Computed values

HSE06 on r2SCAN geometries predicts that MgZnO$_{2}$:Sb (space group Pmc2₁) with Sb substituting 6.25% of Mg, [Sb_Mg] = 1.3×10²¹ cm⁻³ (ordered alloy, periodic neutral dopants, undoped r2SCAN lattice parameters, site sym. m, w/o SOC) (remark: not checked against measurements; another form is close in energy, and other methods may prefer it; the valence band edge is ill-defined) has a centroid of the Sb p resonance in the conduction band relative to E$_{VBM}$ of 5.24 eV, a bottom of the Sb p level in the conduction band (above the valence band edge) of 5.10 eV, an upper bound of the Sb p resonance in the conduction band above the VBM of 5.27 eV, a filling fraction of the Sb p level lying in the CB of 0.0 % and a share on Sb of the Sb p level in the conduction band of 38 %.